Relaxed structures from a DFT study of B on C's site next to B on Si's site in SiC (F-43m); 3C polytype

They can include metastable forms, forms that only their symmetry keeps from distorting, and reference structures, such as a clean host or a free molecule. Many lattices were held, and may come from another functional. Learned potentials proposed many of the starting structures, and made any amorphous part.

A supercell with the defect (2 B, 44 C and 44 Si atoms, charge -1, net moment 1 μB), relaxed in r2SCAN:
90
Lattice="6.535 6.535 -4.3567 -6.535 4.3567 -6.535 -6.535 4.3567 6.535" pbc="T T T"
C -1.089 9.801 -9.805
Si -2.16 10.909 -8.717
C -1.083 7.627 -7.634
C -3.26 9.814 -7.631
C 1.089 9.801 -7.621
Si -6.535 4.373 -6.518
Si -4.388 6.54 -6.503
Si -0.002 6.535 -6.537
Si -2.169 8.717 -6.548
Si 2.18 8.715 -6.532
Si -4.356 10.902 -6.545
C -3.243 7.628 -5.475
C -5.443 9.826 -5.472
C -1.087 9.818 -5.463
C -3.254 11.987 -5.465
C -1.09 5.444 -5.446
C -5.526 5.509 -5.382
C 1.086 7.627 -5.444
C -5.447 14.166 -5.44
B -6.672 6.398 -4.493
Si -2.186 6.534 -4.358
Si 2.176 6.537 -4.357
Si -4.355 8.714 -4.396
Si -0.005 8.721 -4.362
Si -6.536 10.884 -4.355
Si -2.176 10.897 -4.366
Si -4.35 13.072 -4.364
Si -4.39 4.386 -4.349
C -1.081 3.257 -3.268
C -3.243 5.417 -3.263
C 1.084 5.448 -3.268
C -7.561 5.509 -3.349
B -5.48 7.59 -3.301
C -1.093 7.624 -3.268
C 3.266 7.623 -3.269
C -7.656 9.826 -3.261
C -3.258 9.811 -3.275
C 1.087 9.797 -3.262
C -5.44 11.979 -3.275
Si -2.168 4.344 -2.176
Si -6.531 4.387 -2.208
Si 2.176 4.364 -2.176
Si -8.683 6.539 -2.209
Si -4.355 6.496 -2.178
Si -0.005 6.531 -2.172
Si -6.576 8.713 -2.177
Si -2.188 8.71 -2.182
Si 2.178 8.715 -2.177
Si -8.731 10.899 -2.173
Si -4.358 10.882 -2.184
Si -6.528 13.069 -2.184
C -1.088 1.086 -1.091
C -3.257 3.26 -1.079
C 1.09 3.27 -1.09
C -5.442 5.418 -1.066
C -1.085 5.428 -1.075
C -7.654 7.628 -1.064
C -3.258 7.617 -1.08
C 1.086 7.632 -1.094
C -9.823 9.807 -1.072
C -5.448 9.808 -1.084
C -1.093 9.803 -1.09
C -3.271 11.98 -1.089
Si -2.16 2.175 0.018
Si -4.355 4.346 0.008
Si 0.005 4.326 0.031
Si -6.536 6.535 -0.008
Si -2.174 6.526 0.004
Si -8.731 8.713 0.01
Si -4.358 8.708 -0.01
Si -0.003 8.717 0.004
Si -2.18 10.892 -0.001
C -3.253 5.427 1.093
C -7.628 5.452 1.088
C -9.827 7.638 1.099
C -5.441 7.619 1.086
C -1.089 7.624 1.092
C -3.27 9.803 1.088
C -1.027 3.186 1.152
Si -2.148 4.325 2.184
Si -6.539 4.358 2.177
Si -8.723 6.541 2.177
Si -4.349 6.526 2.176
Si -6.534 8.709 2.175
Si -2.179 8.714 2.179
C -3.269 3.267 3.269
C -5.443 5.442 3.267
C -3.278 7.632 3.268
Si -4.354 4.356 4.36
Si -6.529 6.532 4.358

A supercell with the defect (2 B, 44 C and 44 Si atoms, charge -1, net moment 1 μB), relaxed in HSE06:
90
Lattice="6.535 6.535 -4.3567 -6.535 4.3567 -6.535 -6.535 4.3567 6.535" pbc="T T T"
C -1.088 9.801 -9.805
Si -2.16 10.91 -8.717
C -1.083 7.627 -7.634
C -3.259 9.814 -7.631
C 1.089 9.801 -7.621
Si -6.535 4.373 -6.517
Si -4.389 6.54 -6.502
Si -2.169 8.717 -6.548
Si 2.18 8.715 -6.532
Si -4.356 10.902 -6.545
C -3.242 7.628 -5.475
C -5.443 9.827 -5.473
C -1.087 9.819 -5.464
C -3.253 11.987 -5.465
C -1.09 5.444 -5.446
C -5.529 5.512 -5.379
C 1.086 7.627 -5.444
C -5.448 14.166 -5.44
B -6.674 6.396 -4.495
Si -2.186 6.534 -4.357
Si 2.176 6.537 -4.357
Si -4.355 8.714 -4.397
Si -0.005 8.721 -4.362
Si -6.536 10.884 -4.355
Si -2.176 10.897 -4.366
Si -4.35 13.073 -4.364
Si -4.391 4.387 -4.348
C -7.559 5.511 -3.351
C -1.081 3.257 -3.268
C -3.242 5.416 -3.263
C 1.084 5.448 -3.267
B -5.485 7.585 -3.306
C -1.093 7.624 -3.268
C 3.266 7.623 -3.269
C -7.656 9.826 -3.261
C -3.258 9.81 -3.275
C 1.086 9.797 -3.262
C -5.44 11.979 -3.275
Si -2.168 4.344 -2.176
Si -6.53 4.388 -2.209
Si 2.177 4.364 -2.176
Si -8.682 6.54 -2.21
Si -4.355 6.495 -2.178
Si -0.005 6.531 -2.171
Si -6.577 8.713 -2.177
Si -2.188 8.71 -2.182
Si 2.178 8.715 -2.177
Si -8.732 10.899 -2.173
Si -4.358 10.882 -2.185
Si -0.004 10.893 -2.18
Si -6.528 13.07 -2.184
C -1.088 1.087 -1.091
C -3.257 3.26 -1.079
C 1.091 3.27 -1.09
C -5.442 5.418 -1.065
C -1.085 5.427 -1.074
C -7.654 7.628 -1.063
C -3.258 7.616 -1.081
C 1.086 7.632 -1.094
C -9.824 9.807 -1.072
C -5.448 9.808 -1.084
C -1.093 9.803 -1.09
C -3.271 11.98 -1.089
Si -2.159 2.174 0.018
Si -4.355 4.345 0.009
Si 0.005 4.326 0.032
Si -6.536 6.535 -0.008
Si -2.174 6.526 0.004
Si -8.732 8.713 0.011
Si -4.358 8.708 -0.01
Si -0.003 8.717 0.004
Si -6.537 10.892 -0.002
Si -2.18 10.892 -0.001
C -3.252 5.426 1.094
C -7.628 5.452 1.088
C -9.828 7.638 1.099
C -5.441 7.619 1.087
C -1.089 7.624 1.092
C -3.27 9.803 1.088
C -1.024 3.184 1.155
Si -2.147 4.324 2.184
Si -8.723 6.541 2.178
Si -4.348 6.526 2.176
Si -6.534 8.709 2.175
Si -2.179 8.714 2.179
C -3.269 3.267 3.269
C -5.443 5.442 3.267
C -3.278 7.633 3.268
Si -4.354 4.356 4.36
Si -6.528 6.532 4.358

A supercell with the defect (2 B, 44 C and 44 Si atoms, charge -1, net moment 1 μB), relaxed in PBEsol:
90
Lattice="6.535 6.535 -4.3567 -6.535 4.3567 -6.535 -6.535 4.3567 6.535" pbc="T T T"
C -1.087 9.804 -9.803
Si -2.158 10.912 -8.715
C -1.082 7.627 -7.635
C -3.258 9.816 -7.63
C 1.09 9.801 -7.62
Si -6.533 4.377 -6.514
Si -4.388 6.54 -6.501
Si -2.168 8.717 -6.548
Si 2.18 8.715 -6.531
Si -4.356 10.902 -6.544
C -3.241 7.629 -5.475
C -5.443 9.826 -5.471
C -1.086 9.819 -5.464
C -3.253 11.987 -5.465
C -1.089 5.444 -5.446
C -5.53 5.519 -5.372
C 1.086 7.626 -5.445
C -5.448 14.168 -5.438
B -6.66 6.412 -4.481
Si -2.186 6.534 -4.357
Si 2.176 6.537 -4.356
Si -4.363 8.705 -4.392
Si -0.005 8.721 -4.363
Si -6.536 10.883 -4.355
Si -2.178 10.895 -4.367
Si -4.349 13.073 -4.364
Si -4.391 4.389 -4.349
C -7.553 5.517 -3.352
C -1.08 3.257 -3.268
C -3.241 5.418 -3.263
C 1.085 5.449 -3.267
B -5.513 7.556 -3.335
C -1.093 7.624 -3.268
C 3.268 7.625 -3.268
C -7.656 9.826 -3.26
C -3.261 9.807 -3.276
C 1.086 9.797 -3.262
C -5.439 11.979 -3.276
Si -2.167 4.344 -2.176
Si -6.532 4.39 -2.209
Si 2.177 4.365 -2.175
Si -8.681 6.538 -2.21
Si -4.363 6.501 -2.186
Si -0.006 6.532 -2.171
Si -6.573 8.703 -2.186
Si -2.189 8.71 -2.183
Si 2.178 8.716 -2.176
Si -8.732 10.899 -2.172
Si -4.358 10.881 -2.186
Si -6.526 13.07 -2.183
C -1.086 1.088 -1.088
C -3.256 3.26 -1.078
C 1.092 3.271 -1.089
C -5.442 5.419 -1.065
C -1.085 5.427 -1.074
C -7.654 7.628 -1.063
C -3.26 7.617 -1.083
C 1.086 7.633 -1.093
C -9.824 9.808 -1.071
C -5.448 9.803 -1.088
C -1.093 9.803 -1.09
C -3.271 11.979 -1.089
Si -2.157 2.176 0.02
Si -4.355 4.346 0.008
Si 0.004 4.326 0.033
Si -6.536 6.535 -0.008
Si -2.176 6.525 0.003
Si -8.731 8.713 0.011
Si -4.358 8.707 -0.011
Si -0.004 8.718 0.005
Si -6.537 10.889 -0.004
Si -2.179 10.893 0
C -3.252 5.425 1.094
C -7.629 5.451 1.088
C -9.829 7.639 1.1
C -5.44 7.619 1.087
C -1.09 7.625 1.092
C -3.27 9.803 1.089
C -1.018 3.182 1.161
Si -2.146 4.324 2.183
Si -6.539 4.358 2.176
Si -8.723 6.542 2.177
Si -4.348 6.526 2.176
Si -6.534 8.709 2.176
Si -2.179 8.714 2.179
C -3.269 3.268 3.269
C -5.443 5.442 3.266
C -3.278 7.633 3.269
Si -4.353 4.356 4.361
Si -6.527 6.532 4.358

A supercell with the defect (2 B, 44 C and 44 Si atoms, charge -1, net moment 1 μB), relaxed in RPBE:
90
Lattice="6.535 6.535 -4.3567 -6.535 4.3567 -6.535 -6.535 4.3567 6.535" pbc="T T T"
C -1.087 9.803 -9.804
Si -2.158 10.912 -8.714
C -1.082 7.627 -7.635
C -3.258 9.816 -7.63
C 1.09 9.801 -7.62
Si -6.533 4.376 -6.514
Si -4.388 6.54 -6.501
Si -2.168 8.717 -6.547
Si 2.18 8.715 -6.531
Si -4.356 10.902 -6.544
C -3.242 7.628 -5.474
C -5.443 9.826 -5.471
C -1.086 9.819 -5.464
C -3.253 11.987 -5.465
C -1.09 5.444 -5.446
C -5.528 5.518 -5.373
C 1.086 7.626 -5.445
C -5.448 14.168 -5.438
B -6.66 6.412 -4.48
Si -2.186 6.534 -4.357
Si 2.176 6.537 -4.356
Si -4.363 8.705 -4.392
Si -0.005 8.721 -4.362
Si -6.536 10.883 -4.355
Si -2.178 10.895 -4.367
Si -4.349 13.073 -4.364
Si -4.39 4.388 -4.349
C -7.554 5.516 -3.35
C -1.08 3.257 -3.268
C -3.242 5.418 -3.263
C 1.085 5.449 -3.267
B -5.508 7.561 -3.331
C -1.093 7.624 -3.268
C 3.267 7.624 -3.268
C -7.656 9.826 -3.261
C -3.261 9.807 -3.276
C 1.086 9.797 -3.262
C -5.44 11.979 -3.276
Si -2.168 4.345 -2.176
Si -6.532 4.389 -2.208
Si 2.177 4.365 -2.175
Si -8.681 6.538 -2.209
Si -4.363 6.501 -2.186
Si -0.006 6.532 -2.171
Si -6.573 8.704 -2.186
Si -2.189 8.71 -2.183
Si 2.178 8.715 -2.176
Si -8.731 10.899 -2.172
Si -4.358 10.881 -2.186
Si -0.004 10.893 -2.18
Si -6.526 13.07 -2.183
C -1.087 1.088 -1.089
C -3.256 3.26 -1.078
C 1.091 3.271 -1.089
C -5.442 5.419 -1.066
C -1.085 5.427 -1.074
C -7.653 7.628 -1.064
C -3.261 7.616 -1.084
C 1.086 7.633 -1.093
C -9.823 9.808 -1.071
C -5.448 9.803 -1.088
C -1.093 9.803 -1.09
C -3.271 11.979 -1.09
Si -2.157 2.177 0.02
Si -4.355 4.346 0.008
Si 0.004 4.326 0.033
Si -6.536 6.535 -0.008
Si -2.176 6.525 0.003
Si -8.731 8.713 0.011
Si -4.359 8.707 -0.011
Si -0.004 8.718 0.005
Si -6.537 10.889 -0.004
Si -2.179 10.893 0
C -3.252 5.426 1.094
C -7.629 5.451 1.088
C -9.828 7.639 1.1
C -5.441 7.619 1.087
C -1.09 7.625 1.092
C -3.27 9.803 1.088
C -1.019 3.184 1.16
Si -2.147 4.324 2.183
Si -8.723 6.541 2.177
Si -4.348 6.526 2.176
Si -6.534 8.709 2.176
Si -2.179 8.714 2.179
C -3.269 3.268 3.269
C -5.443 5.442 3.266
C -3.278 7.633 3.268
Si -4.353 4.356 4.361
Si -6.527 6.532 4.358
